At the HISS level, a V_N–2F complex near the interface of Si3N4 on the polar Al0.25Ga0.75N faces (depth 1.4 Å in Al0.25Ga0.75N from interface 1 between metal-polar (0001) Al0.25Ga0.75N and Si3N4) (remark: one site in one model; the same calculation in HSE06 missed its lab check) shows an Et − Ev (+1/-1), Al0.25Ga0.75N of 3.63 eV. At the TASK level, a Ga vacancy near the interface of SiO2 on the polar faces of Al0.25Ga0.75N (0.8 Å into the Al0.25Ga0.75N from interface 1, the metal face, (0001), of Al0.25Ga0.75N against SiO2, at a site bonded to 3 N + 1 O) (remark: one site in one model; includes a wider rearrangement of the stack; the same calculation in HSE06 missed its lab check) shows an Et − Ev (+2/+1), Al0.25Ga0.75N of 1.41 eV and an Et − Ev (+1/-2), Al0.25Ga0.75N of 1.49 eV. According to HISS, missing O atom near the interface of an Al2O3 film on Al0.25Ga0.75N(0001) (3.1 Å deep in a-Al2O3 on Ga-face Al0.25Ga0.75N (0001), interface 1, 3 Al neighbours) (remark: one site in one model; a metastable level in HSE06; not converged with the cell's size; a lower structure may be missing; the same calculation in HSE06 missed its lab check) has an Et − Ev (+2/+1), Al0.25Ga0.75N of 3.84 eV.